Calculated properties

formula; system; method; remark; harmonic wavenumber [1/cm]
amorphous SiO2 with a surface OH density of 4.1 nm⁻²; "band of the Si-O stretch of OH bonded to Si (mixed with the motion of the slab's own bonds; the lower in wavenumber of 2 such; one mode per cell) at the reacting site before the step O-H* + O-MoOCl3* → (O)2MoOCl2* + HCl (earlier: MoOCl4 binds at O-H and loses Cl as HCl), 1.5 nm² supercell"; rev-vdW-DF2; "such values missed their lab check in r2SCAN+rVV10; one small patch, and a learned potential made the glass"; 909